Computed values

| compound | symmetry | case | functional | remark | result |
|---|---|---|---|---|---|
| 2H-WSe2 | - | Na interstitial defect | hybrid DFT (HSE06) | a lower state may be missing; this method missed its lab check | most positive stable charge state 1 e; q_min (lowest stable charge state) 0.00 e |
| Ge4Se3S | P-1 | Cu atom occupying a Ge lattice site, ordered alloy, host site 2i (neighbors: 1 × S, 2 × Se, ⟨d⟩ = 2.53 Å) | r²SCAN+rVV10 with HSE06 band edges | this method missed its lab check | most positive stable charge state 0.00 e |
| α-GaN | - | Se atom occupying a N lattice site | DD-RSH-CAM | a further charge may be stable; this method missed its lab check | most positive stable charge state 1 e; q_min (lowest stable charge state) 0.00 e |
| Si2CN4 | Aea2 | P atom occupying a Si lattice site | hybrid DFT (HSE06) | this method missed its lab check | most positive stable charge state 1 e; q_min (lowest stable charge state) -1 e |
| polar orthorhombic HfO2 | Pca2_1 | Mg atom occupying a Hf lattice site | hybrid DFT (HSE06) | a charge may not be stable | most positive stable charge state 1 e; q_min (lowest stable charge state) -2 e |
| 3R-MoS2 | - | La atom occupying a Mo lattice site | r²SCAN+rVV10 with HSE06 band edges | a further charge may be stable; this method missed its lab check | most positive stable charge state 0.00 e |
| ferroelectric NbLiO3 | R3c | W interstitial defect | DD-RSH-CAM | a lower state may be missing; a further charge may be stable; the guest may have taken a host atom's site; this method missed its lab check | most positive stable charge state 6 e |
| zinc-blende GaSb | - | Te atom occupying a Sb lattice site | r²SCAN+rVV10 with HSE06 band edges | this method missed its lab check | most positive stable charge state 1 e; q_min (lowest stable charge state) 0.00 e |
| monoclinic Ga2O3 | - | P interstitial defect | r²SCAN with HSE06 band edges | a lower state may be missing | most positive stable charge state 5 e; q_min (lowest stable charge state) -1 e |
| ZrO2 | Pca2_1 | C atom occupying an O lattice site, site 4a, local environment Zr: 3, O: 1, mean bond length at the site 2.23 Å | hybrid DFT (HSE06) | a further charge may be stable | most positive stable charge state 4 e; q_min (lowest stable charge state) -2 e |
| tausonite (TiSrO3) | - | B interstitial defect | DD-RSH-CAM | a lower state may be missing; this method missed its lab check | most positive stable charge state 3 e; q_min (lowest stable charge state) 0.00 e |
| sphalerite ZnTe | - | Co atom occupying a Zn lattice site | DD-RSH-CAM | a charge may not be stable; this method missed its lab check | most positive stable charge state 0.00 e; q_min (lowest stable charge state) -1 e |